First-principles data

* glassy Ta$_{3}$N$_{5}$, reaction Ta-N + CH3OH → Ta-OCH3 + H-N of one molecule with one Ta-N bond, at one 2.09 Å bond picked as typical, with the attacked Ta bonded to 5 N, and the leaving N to 4 Ta at angles of 97°, 99° and 148° to the bond, before the molecule comes: r²SCAN+rVV10 (remark: a learned potential made the glass) Bader charge of the attacked Ta 2.53 e, Bader charge of the leaving N -1.60 e